Simulation summary

| formula | symmetry | case | theory | remark | result | experiment |
|---|---|---|---|---|---|---|
| clean (111) surface of germanium in its 2×2 adatom reconstruction | - | reaction BH3(g) → BH2* + H* (dissociative adsorption; BH2 goes to the Ge rest atom and H to the Ge adatom) at an adatom and the nearest rest atom (bare Ge and bare Ge), 1.66 nm² simulation cell | r2SCAN+rVV10 | other bonds change too | zero-point vibrational energy (ZPVE) correction to the barrier height, measured from the adsorbed state -0.06 eV; ZPE(TS) − ZPE(separated reactants) 0.01 eV; ZPE contribution to the overall reaction energy, from the separated reactants to the product 0.03 eV | - |
| Si(100)-(2×1), with one H on each dimer atom | - | reaction [C4H9O3P]H* + MoCl5 → [C4H9O3P]MoCl4* + HCl at a full inhibitor layer of butylphosphonic acid (bound by BuPO3H2 + H* → PC4H10O3* + H2; 5.1 per nm²), less one molecule per cell,, 1.18 nm² cell | optB88-vdW//r2SCAN+rVV10 | not checked against measurements; from a constrained structure, not a true saddle; the true top may be higher | transition-state energy referenced to the reactants at infinite separation -0.07 eV; activation barrier from the adsorbed state 0.81 eV | - |
| the reaction CH2CHCH* + O* → CH2CHC* + OH* on Ir(111) | - | - | harmonic transition-state theory on RPBE//rev-vdW-DF2 | - | lg(k$_f$/s⁻¹) at 200 °C, site-normalised, unit coverages 0.3; lg(k$_f$/s⁻¹) at 300 °C, site-normalised, unit coverages 2.6; lg(k$_f$/s⁻¹) at 400 °C, site-normalised, unit coverages 4.2; log10 of the site-normalized backward rate constant in s⁻¹ at unit coverages, 300 °C 2.8 | - |
| HCl adsorbed on hydroxylated anatase TiO2(001), with 4.7 terminal OH per nm² | - | coverage 0.78 per nm², intact | HSE06-D3//r2SCAN+rVV10 | not checked against measurements; the real surface's reconstruction is left out | adsorption energy (negative if bound) -0.54 eV | - |
| a Si dangling bond (backed by two Si and one O) with B in place of the Si near the interface of Al2O3 on Si(001) | - | 0.6 Å into the Si from interface 2, the lower (001) face of Si against Al2O3 | HSE06 | one site in one model | integrated spin density in charge state -2 0.00 μ_B; B–Si bond length, the shortest bond of the B atom, in charge state -2 1.964 Å; IAO partial charge on B (charge state -2) -0.56 e; largest atomic Hirshfeld spin population, on B, charge state -2 -0.15 μ_B | - |
| amorphous SiO$_2$ with 4.1 OH/nm² | - | reaction O-H* + Ru(tmm)(CO)3 → O-Ru(CO)3(tmm·H)* (Ru(tmm)(CO)3 = tricarbonyl(trimethylenemethane)ruthenium) at a full inhibitor layer of butanoic acid (bound by nPrCOOH + OH* → C4H7O2* + H2O; 3.4 per nm²), 1.45 nm² periodic slab model | r2SCAN+rVV10 | not checked against measurements; one patch of a glass that a learned potential made; the slab has a lower form | energy of the adsorbed products relative to the separated reactants 0.78 eV | - |
| InGaZnO$_4$ in a low-density amorphous state at 5.24 g/cm³ | - | 10 non-hydroxyl O atoms (those within 4 Å of the defect) at interstitial H (charge -1; as a hydroxyl; nearest metals Ga at 2.4 Å, Zn at 2.5 Å, Ga at 2.6 Å, Zn at 2.6 Å and Zn at 3.0 Å) | r2SCAN | not checked against measurements; a learned potential made the glass; metals trap two of the electrons, and in HSE06 such forms are almost never as stable as charge +1; includes a lasting rearrangement of the glass; without the cell's charged background, about 0.2 eV higher per unit of positive charge | mean initial-state ΔE$_B$(O 1s) relative to the same atoms with no defect 0.06 eV | - |
| an O vacancy holding one H in amorphous Ga-Zn oxide (Ga:Zn = 1:1) | - | mean over sites | HSE06 (relaxed in HSE06) | a learned potential made the glass; not checked against measurements | ΔE$_r$ per H, empty vacancy (charge 0) + H$_2$(g) → filled vacancy (charge +1), Fermi level at the conduction-band minimum, negative = exothermic 0.17 eV; ΔE$_r$ per H, empty vacancy (charge +2) + H$_2$(g) → filled vacancy (charge +1), Fermi level at the conduction-band minimum, negative = exothermic -1.17 eV | - |
| VF3 | R-3c | - | r2SCAN+rVV10//rev-vdW-DF2 | not checked against measurements; open d shells are described poorly without a U | formation enthalpy -3.3 eV per atom | formation enthalpy -319 kcal/mol (298 K) |
| amorphous indium-gallium oxide (3:1 In:Ga) | - | O atom (bonded to 2 In and 1 Ga; 2.33 Å from the defect) at an O vacancy (charge +2; the missing O was bonded to 3 In and 1 Ga; nearest metals In at 2.2 Å, Ga at 2.3 Å, In at 2.3 Å, In at 2.8 Å and Ga at 3.1 Å) | HSE06 on r2SCAN geometries | such values missed their lab check; a learned potential made the glass | ¹⁷O QCC (C_Q) 5.59 MHz | - |
| InGaZnO4 (R3m) with Si on 25% of the Zn sites (3.1×10²¹ cm⁻³) | - | crystal with Ga and Zn in separate layers, periodic array of neutral dopants, at the undoped r2SCAN lattice, no spin-orbit coupling | LAK on r2SCAN geometries | not checked against measurements | ΔE$_{CBM}$ (doped minus undoped, host cores aligned) -0.239 eV; spectral weight retained by the conduction band edge 95 %; Si character of the CBM 1.6 % | - |
| zinc- and fluorine-doped TiO$_2$ anatase (1 Zn in place of titanium and 2 F in place of oxygen in 8 formula units) | - | most stable configuration found, cell and ions fully relaxed, P$\bar{4}$2m symmetry, ideal anatase axes (a ≤ b) | LDA | the same calculation in PBEsol on the r2SCAN+rVV10 structure missed its lab check | optical dielectric constant along the a axis 5.93; ε$_∞$ (E ∥ b) 5.93; ε^∞_cc 5.86 | - |